{"formula": "Bi₁₂RuO₂₀ (100)", "sg": "I23", "xc": "DFT (r2SCAN)", "remark": "may be polar", "surface formation energy [J m-2]": 0.62}